[r²SCAN with HSE06 band edges] La3NbO4Se2F2 (Pnma), F vacancy, site 4c at 0.06 0.25 0.83 (remark: further charges may be stable; By its imaginary polar vibration the perfect crystal would distort at 0 K, and these numbers are for the undistorted form): zero phonon line (hole capture at charge 0) = 2.14 eV, relaxation energy (hole capture at charge 0) = 0.66 eV, mean phonon energy (hole capture at charge 0) = 67 meV, lower bound on the Huang Rhys factor (hole capture at charge 0) = 9.9, classical barrier to nonradiative capture (hole capture at charge 0) = 0.83 eV, emission peak if radiative (hole capture at charge 0) = 1.48 eV
[r2SCAN] InPO4·2H2O (P21/c), (010) surface, ending in H (out of OH2) over half a plane of O, OH (out of OH2) and PO: surface energy = 0.46 J/m²
[r²SCAN with HSE06 band edges] AgCu₂PS₄ (I4̄2m), interstitial hydrogen atom: emission width at 300 K (hole capture at charge 0) = 0.40 eV
[r2SCAN] Bi₂INdO₄ (P4/mmm), electron trapped by its own lattice distortion (remark: no self-trapped carrier was found): trapping energy = 0.00 eV
[r2SCAN] O₄PdS(001) surface (C2/c), half a plane of Pd termination above O, from the bulk band edges: electron affinity = 5.91 eV
[r²SCAN with HSE06 band edges] Cd₃MgO₄ (P4̄3m), chlorine-for-oxygen substitution: transition level above valence band (+1/0) = 1.80 eV, transition level below conduction band (+1/0) = 0.03 eV
[HSE06] Cd₃S₂Se (Fdd2), lithium-for-cadmium substitution, Wyckoff position 16b at (0.01, 0.42, 0.51) (remark: further charges may be stable): transition level above valence band (+1/-1) = 0.23 eV, transition level below conduction band (+1/-1) = 1.66 eV
[r²SCAN+rVV10 with HSE06 band edges] CdS (P63mc), Li on Cd's site, site 2b at 1/3 2/3 0.25, in the growth that favours it most (remark: further charges may be stable): formation energy with Fermi level at valence band top (charge +1) = 1.07 eV, formation energy with Fermi level at valence band top (charge -1) = 1.52 eV